SbTaTi [I4/mmm], strained +3.6% in shear between [001] and [110]; hybrid DFT (HSE06); density of states within about 0.2 eV of the Fermi energy 0.414 states/eV per atom; total energy per atom referenced to zero strain 2.902 meV per atom; shear stress σs 1.353 GPa
nickel germanide [P4/nmm], ε_biax = -4.5% in the (110) plane; HISS; computed energy gap 0.00 eV
MgPb2SSe2 [P-3m1]; DFT (PBEsol); conduction-band effective mass 0.24 m_0
Ag2Al2SSe3 [C2], [100] axis strained uniaxially by +1.2%; hybrid DFT (HSE06); computed energy gap 2.49 eV
CdMgPbSe4Zn [I-4], [110] axis strained uniaxially by +2%; DFT (PBEsol); minimum optical phonon frequency ω_min at the Γ point (imaginary modes negative) 37.65 cm⁻¹; orientationally averaged electronic relative permittivity εr,∞ 7.223; n∞ (orientational average) 2.688
N6ScY5 [C2/m]; DFT (r2SCAN); hole effective mass (harmonic mean over directions) 0.384 m_0
CaNTl [P4/nmm]; DFT (r2SCAN); volume 19.3 Å^3/atom
Bi2KMg2Na [P4mm]; r2SCAN+SOC; computed energy gap 0.19 eV
Hf4CoSi [I422]; BLYP; density of states within about 0.2 eV of the Fermi energy 1.089 states/eV per atom
CdF6K2 [Fm-3m]; DFT (r2SCAN) (remark: doubtful: a missing or small moment may come from starting with too little spin, or none); density of states within about 0.2 eV of the Fermi energy 0.870 states/eV per atom
Ge2HfRu2 [I4/mmm]; hybrid DFT (HSE06); minimum optical phonon frequency ω_min at the Γ point (imaginary modes negative) 77.28 cm⁻¹
LaPtSb [P63/mmc]; DFT (PBEsol); bulk modulus B 98 GPa
Cs2IKO [P4/mmm]; hybrid DFT (HSE06); density ρ 3.949 g/cm^3; mean NN distance 3.053 Å; unit-cell edge length a 5.944 Å; length of lattice vector c 5.330 Å; average distance d_avg from K to the 2 nearest atoms 2.665 Å; average distance d_avg from Cs to the 2 nearest atoms 2.972 Å
AlO4W [C2/m]; hybrid DFT (HSE06); average distance d_avg from Al to the 6 nearest atoms 1.902 Å
rhombohedral barium bismuthate, under uniaxial strain of +1.6% in the [0001] direction, other dimensions fixed; DFT (r2SCAN); mean NN distance 2.273 Å; shortest O nearest-neighbour distance 2.135 Å; first-shell O bond distance (max.) 2.307 Å
ordered Sn0.25Si0.75 [P-6m2], [0001] axis strained uniaxially by +0.5%; DFT (r2SCAN) (remark: without LO-TO splitting); ω_max(Γ) 463 cm⁻¹
Al2Se5 [I4/m], [100] axis strained uniaxially by -2%; DFT (r2SCAN); volume 24.7 Å^3/atom
CuAu-ordered GaAs0.5P0.5 [P-4m2]; GFN1-xTB (tight binding); alloy formation enthalpy from the F-43m parent compounds GaP and GaAs -20.50 meV per atom
NbRu5 [Cmmm]; MACE-MPA-0 (machine-learned potential); minimum optical phonon frequency ω_min at the Γ point (imaginary modes negative) 85.51 cm⁻¹
B7N5P2 [I-4m2], at 5 GPa; CAM-B3LYP (remark: doubtful: the k-mesh, or the interpolation on it, may be too coarse); computed energy gap 6.92 eV
Pb2Si3 [C2/m]; DFT (PBEsol); E_form 0.33 eV atom⁻¹
Au2InMg4 [R-3m]; DFT (r2SCAN); unit-cell edge length a 4.663 Å; length of lattice vector c 22.55 Å; density ρ 7.109 g/cm^3; mean NN distance 2.758 Å
Ge2La2NbTi [P-4m2], ε_biax = +2% in the (001) plane; HISS; density of states within about 0.2 eV of the Fermi energy 0.513 states/eV per atom; total energy per atom referenced to zero strain 10.51 meV per atom; mean biaxial stress (tension positive) 3.249 GPa
Cu2InPt2Sn [I4mm]; vdW-DF2; E_form -0.26 eV atom⁻¹